First-principles data

amorphous HfO2 with 6.7 OH per nm², surface O atom (bonded to Hf, and to C of the adsorbate; accepting an H bond from O; 1.4 Å below the adsorbate-free surface's top heavy atom) beside reacted CF2 (turned into CHF2 (with H from the slab, on Hf and O)), coverage 0.84 per nm² / HSE06 ΔSCF on r2SCAN+rVV10 geometries (remark: its lab check passed, but had no case like this; one small patch, and a learned potential made the glass; other products may be lower) / O 1s binding energy (referenced to the vacuum level of the adsorbate-free surface, calibrated to one measured line): 536.46 eV / binding energy offset of the oxygen 1s photoemission peak from the substrate's own peak: 2.11 eV